First-principles data

1. bare monoclinic HfO2(-111), surface Hf atom (bonded to H and 6 O; 1.3 Å below the adsorbate-free surface's top heavy atom) beside reacted SiH3(NiPr2) (split into C6H16NSi (on O) and H (on Hf)), coverage 0.76 per nm²: PBEsol ΔSCF on r²SCAN+rVV10 geometries (remark: its lab check passed, but had no case like this; its calibration, in a metal, may not carry over; other products may be lower; less sure for a transition metal in a compound) Hf 4f7/2 binding energy (referenced to the vacuum level of the adsorbate-free surface, calibrated to one measured line) 20.99 eV